Simulation summary

| crystal | method | remark | result |
|---|---|---|---|
| amorphous 48.5HfO2·18.3Al2O3·33.1SrO | r²SCAN+rVV10 | a learned potential made the glass | density (d) 6.161 g/cm3; Young's modulus 105.573 GPa; mean number of nearest neighbours around a cation 5.774; average distance between bonded atoms 2.187 Å; formation energy relative to the pure elements -3.476 eV per atom |
| a-Si46Se54 | r²SCAN+rVV10 | a learned potential made the glass | mass per unit volume 3.22 g/cm3 |
| amorphous 60Ta2O5·24La2O3·16Al2O3 | r²SCAN+rVV10 | a learned potential made the glass | density (d) 7.053 g/cm3; Young's modulus 95.974 GPa; mean number of nearest neighbours around a cation 6.094; average distance between bonded atoms 2.125 Å; formation energy relative to the pure elements -3.263 eV per atom |
| a-Ge34Si31Se35 | r²SCAN+rVV10 | a learned potential made the glass | mass per unit volume 4.07 g/cm3 |
| amorphous Co52Fe18B17Ge13 | DFT (r2SCAN) | a learned potential made the glass | density (d) 8.097 g/cm3; mean coordination number 11.85; average distance between bonded atoms 2.454 Å; formation energy relative to the pure elements 0.031 eV per atom |
| amorphous In63Sn20Ga17 oxide | r²SCAN+rVV10 | a learned potential made the glass | density (d) 6.677 g/cm3; Young's modulus 118.917 GPa; mean number of nearest neighbours around a cation 5.600; average distance between bonded atoms 2.111 Å; formation energy relative to the pure elements -1.818 eV per atom |
| amorphous 50Al2O3·50Y2O3 | r²SCAN+rVV10 | a learned potential made the glass | mass per unit volume 4.26 g/cm3 |
| a-Si0.66Ca0.34O1.492N0.112 | r²SCAN+rVV10 | a learned potential made the glass | mass per unit volume 2.65 g/cm3 |